With HSE06, we obtain for Hf2TiN (Cmmm) an E_form of -0.83 eV/atom.